Calculated properties

| crystal | symmetry | case | method | out-of-plane strain ε⊥ for the (0001) orientation [%] |
|---|---|---|---|---|
| Ti8C5 | R-3m | -1.5% biaxial strain in the (0001) plane | r2SCAN meta-GGA | 0.784 |
| Zn2Cd2S3Se | P3m1 | ε_biax = +1.5% in the (0001) plane | DFT (PBEsol) | -1.114 |
| Ga8Se5S3 | P3m1 | ε_biax = -4.5% in the (0001) plane | PBE+D3(BJ) | 2.562 |
| Cd2CaP2 | P-3m1 | ε_biax = +1% in the (0001) plane | DFT (PBEsol) | -0.689 |
| Al2Sc5N7 | R-3m | ε_biax = +0.5% in the (0001) plane | DFT (PBE) | -0.184 |
| Bi2RuFeO6 | R3 | -1% biaxial strain in the (0001) plane | DFT (PBEsol) | 1.997 |
| WTaS4 | P-6m2 | ε_biax = +1.5% in the (0001) plane | PBE+D3(BJ) | -0.330 |
| gray antimony (Sb) | - | ε_biax = +0.5% in the (0001) plane | DFT (PBEsol) | -0.500 |
| rhombohedral Al4C3 | - | ε_biax = -1.6% in the (0001) plane | DFT (PBE) | 0.482 |
| AlGaNAs | P3m1 | ε_biax = -0.8% in the (0001) plane | DFT (PBEsol) | 0.474 |
| MgPb2S2Se | P-3m1 | ε_biax = +1% in the (0001) plane | DFT (PBEsol) | -0.972 |
| Mn2SeTe | P-6m2 | +1.6% biaxial strain in the (0001) plane | DFT (PBE) | -1.247 |
| CoMnP | P-62m | ε_biax = +1.2% in the (0001) plane | DFT (PBE) | -1.058 |
| PbCdSe2 | R-3m | +3% biaxial strain in the (0001) plane | r2SCAN meta-GGA | -2.947 |
| ScGe2SbTe5 | P3m1 | +1.2% biaxial strain in the (0001) plane | rev-vdW-DF2 | -0.961 |
| WN | P63/mmc | ε_biax = -4.5% in the (0001) plane | DFT (PBEsol) | 2.732 |